Calculated properties

When HCOOH* → HCO* + OH* on CO-precovered Ru(101̄5) (8.9 CO/nm²) (1.35 nm² cell) is calculated with optB88-vdW//rev-vdW-DF2 (remark: the same calculation in rev-vdW-DF2 missed its lab check on clean surfaces' barriers; the barrier may be too high, as the path starts above the reactants' lowest state; the layer rearranges into a higher form than its reference, and a lower one may exist; the search may have missed a lower arrangement of the layer), the difference in gas-referenced transition-state energy between the covered and clean surfaces (covered − clean) is 1.12 eV.